r²SCAN+rVV10 gives the reaction Hf(NMe2)4 → Hf(NMe2)3* + NMe2* (Hf(NMe2)4 = tetrakis(dimethylamido)hafnium) on a-HfO₂ (6.7 OH/nm²) (1.19 nm² surface unit cell) (remark: this method missed its lab check on barriers; one patch of a glass that a learned potential made) a transition-state energy referenced to the reactants at infinite separation of -2.21 eV.
a collision-limit estimate on ωB97M-V//PBE0-D3(BJ) gives the gas-phase reaction BiMe2(NH2) → BiMe2 + NH2 (remark: not checked against measurements) an upper bound on log10(k∞/s⁻¹) at 200 °C of -8.0, an upper bound on log10(k∞/s⁻¹) at 300 °C of -3.6 and an upper bound on log10(k∞/s⁻¹) at 400 °C of -0.5.
optB88-vdW//r²SCAN+rVV10 predicts that the reaction [C5H7O2]* + HfCp2Cl2 → Cl* + [C5H7O2]Hf(C5H5)2Cl (HfCp2Cl2 = dichlorobis(cyclopentadienyl)hafnium) at a full inhibitor layer of acetylacetone (enol) (bound by Hacac + NH2* → C5H7O2* + NH3; 3.4 per nm²), less one molecule per cell, on a-Si₃N₄ with 4.3 NH₂/nm² and 4.3 NH/nm² (1.16 nm² surface unit cell) (remark: not checked against measurements; a higher saddle may lie on the way; from a constrained structure, not a true saddle; its edge-sharing tetrahedra may be unusually reactive; one patch of a glass that a learned potential made; the slab has a lower form) has a transition-state energy referenced to the reactants at infinite separation of 2.46 eV and a transition-state energy relative to the adsorbed state of 3.72 eV.
rev-vdW-DF2//PBE0-D3(BJ) predicts that the gas-phase reaction Al(CH3CH(CH2)CH3)2(N(CH3)2) → Al(CH3CH(CH2)CH3)2 + N(CH3)2 (remark: not checked against measurements) has a heat of reaction, ΔH, at 298 K of 374.4 kJ/mol.
LAK with a full core hole on r²SCAN geometries gives an O atom (neighbours Ga at 1.86 Å (which has 4 O), Zn at 1.95 Å (4 O), In at 2.10 Å (5 O)) in am-InGaZnO₄ (undefected host, quenched structure no. 1, broadening width 1 eV, energies corrected to reproduce the experimental peak in ZnO) (remark: such values missed their lab check; a learned potential made the glass) an oxygen K-edge photoabsorption onset (defined by σ reaching 0.25 Mb) of 531.57 eV, a center of mass of the O K-edge XAS spectrum between 528 and 548 eV of 538.63 eV, an O K-edge XAS peak position (1st of 3 peaks) of 534.5 eV, an O K-edge absorption peak energy (2nd of 3 peaks) of 538.6 eV and a position of the 3rd of 3 oxygen K-edge X-ray absorption peaks of 541.2 eV.
HSE06 on r²SCAN+rVV10 geometries predicts that N in place of O at the 180° domain wall on (100) in tetragonal PbTiO3 (with a and b clamped to SrTiO3, charge -1, defect at (0, 0.5, 0.5) of the non-polar parent's cell, one defect per 65 Å² of wall, wall moving held flat) (remark: not checked against measurements; uncorrected for its images' field, which can attract the wall; may not be converged with the cell's length) has an energy barrier for the DW to step through the point defect, easy direction of motion of 0.349 eV, an energy barrier for the domain wall to step through the defect in the harder direction of 0.379 eV, an overall migration barrier of the domain wall past the defect in the easier direction of 0.444 eV and a highest overall energy barrier for domain-wall motion past the defect in the harder direction of 0.444 eV.
ωB97M-V//ωB97X-D3(BJ) gives the gas-phase dissociation Zr(SiH3)(OMe)3⁻ → Zr(SiH3)(OMe)2 + OCH3⁻ (remark: not checked against measurements) a dissociation energy D_0 of 3.75 eV.
DLPNO-CCSD(T)/CBS//B3LYP-D4 plus ωB97M-V/SMD solvation gives the aqueous cleavage of the Si-H bond of Si(BH3⁻)(SiH3)(OH)-H (a cluster model of silicon with boron) by OH⁻ (3 further explicit waters, etchant at 1 mol/L, associative path) (remark: this method missed its lab check; the change with temperature is unreliable; continuum solvation is poor at so high a charge) a log10 of the per-bond transition state theory rate in s⁻¹ at 80 °C in 1 M etchant of -1.4.
r²SCAN on HSE06 geometries gives Cr_Si in 4H-SiC [P6₃mc] (4H polytype, charge -1, spin 3/2, on the quasi-cubic site of Si, about Cs symmetry, nucleus: C with 3 Si at 1.83 to 1.86 Å and 1 Cr at 2.00 Å, 2.0 Å from the atom with the most spin, mean of 2 alike) a site spin magnetisation (Voronoi-cell integration) of -0.018 electrons.
rev-vdW-DF2//r²SCAN+rVV10 gives MoCl5 adsorbed on diamond(100)-(2×1), with one H on each dimer atom (coverage 0.99 per nm², intact) (remark: not checked against measurements; the gap nearly closes, so it's sensitive to the cell and method) an adsorbate binding energy E_b (more negative = stronger binding) of -0.60 eV.
r²SCAN gives Ge_Zr in monoclinic ZrO₂ [P2₁/c] (total magnetic moment 1 μB for q = -1 and 0 μB for q = -2) (remark: one charge is never the lowest (negative U); this method missed its lab check) a (−/2−) double acceptor level above the valence band of 2.83 eV and a (−/2−) double acceptor level below the conduction band of 1.32 eV.
ωB97X-D3(BJ) predicts that gaseous SnMe2(OMe)2⁺ (doublet, cation of: dimethoxodimethyltin) has a Sn Hirshfeld charge of 0.75 e, a Hirshfeld charge on each CH3 ligand of 0.05 e, a least positive Hirshfeld partial charge on a methoxide ligand of -0.16 e, a highest Hirshfeld charge on a methoxy ligand of 0.32 e, an integrated spin density on the Sn atom (Hirshfeld partitioning) of 0.01 and a Hirshfeld spin population per CH3 ligand of 0.01.
ωB97M-V/C-PCM//B3LYP-D4 gives the acid hydrolysis reaction of Si(OH)₃-OAl(OH)₂(H₂O) with H₃O⁺ (aqueous Si–O cleavage, Al silicate cluster model) (3 extra explicit H2O, [etchant] = 1 M, associative pathway) (remark: this method missed its lab check; the metal has fewer neighbors than in many solids, so may react far more easily than its film; the metal may hold too few waters; forms with a further bridge, which can be much lower, were left out) an activation free energy at 25 °C (largest rise from the reactants or any earlier minimum) of 78.9 kJ/mol and a log10 of the per-bond transition state theory rate in s⁻¹ at 25 °C in 1 M etchant of -1.0.
RPA+rSE@PBEsol//r²SCAN+rVV10 gives SiCl₄ on clean GaAs(110) (molecularly adsorbed at 0.74 per nm²) (remark: not checked against measurements; at best metastable, as a reacted form is lower in r2SCAN+rVV10) an adsorbate binding energy E_b (more negative = stronger binding) of -0.47 eV.
rev-vdW-DF2 on r²SCAN+rVV10 geometries gives one CH4 molecule in low-density non-crystalline SiO₂ (diffusion bottleneck of a single cell, in an Si10O10 ring, centered 2.07 Å from the closest atom of the guest-free glass, closest contact d(H–O) = 2.31 Å) (remark: not checked against measurements; the glass is a bond-switching model) a permeation energy barrier ΔE_perm (top of the easiest pathway through the glass, with the free gas as zero) of 0.84 eV and an activation energy for diffusion, from the most stable site to the top of the easiest path through the glass of 1.09 eV.
r²SCAN-D4//ωB97X-D3(BJ) gives the gas-phase dissociative ionization e⁻ + ZnF(acac) → Zn(acac) + F⁺ + 2 e⁻ (acac: acetylacetonato) (remark: not checked against measurements) a thermochemical threshold at 0 K of 22.78 eV.